Crystal	Symmetry	Method	Result
In4Al2P3As3	P3m1	PBE	directional harmonic mean hole mass ⟨1/m_h*⟩⁻¹ 0.120 m_e; Hill shear modulus 31.49 GPa; Young's modulus (Voigt–Reuss–Hill average) 80.32 GPa; elastic constant C11 104.4 GPa; elastic constant C12 41.33 GPa
AlB3N2P2	Pmm2	PBE+D3(BJ)	directional harmonic mean hole mass ⟨1/m_h*⟩⁻¹ 0.350 m_e